Computed values

Calculations on Ca2CoCuN2 (space group Pmmm, no. 47) with r²SCAN yield a max. atomic spin moment ms of 1.445 Bohr magnetons.